DFT results

Crystal & Space group & Theory & Modulus of rigidity (G) [GPa] & Young's modulus [GPa] \\
\hline
TmPd₂In & Fm3̄m, #225 & PBE & 36 & 97 \\
tetragonal Ni$_{2}$B (dinickel boride) & I4/mcm, tetragonal & r2SCAN & 113.6 & 300 \\
VCo3B6 & Amm2 & r2SCAN & 150 & 385 \\
tetragonal ordered Zr$_{0.5}$Ti$_{2.5}$Sb & P-4m2, tetragonal & PBE & 26 & 74 \\
tetragonal Zr$_{2}$Rh$_{2}$Sn & P4/mbm, tetragonal & r2SCAN & 52 & 141 \\
TaVRe & I4mm & r2SCAN & 125 & 323 \\
trigonal RbS & P3$_{1}$21, trigonal & r2SCAN+rVV10 & 6 & 17 \\
orthorhombic Re$_{4}$CoOs$_{3}$ & Amm2, orthorhombic & r2SCAN & 220 & 554 \\
BaMn2As2 & I4/mmm & r2SCAN & 30 & 74 \\
PbAl2S4 & Cccm & r2SCAN+rVV10 & 26 & 65 \\
orthorhombic CrRuOs & Ama2, orthorhombic & r2SCAN & 144 & 364 \\
RuAl2 & Fddd & r2SCAN & 115 & 286 \\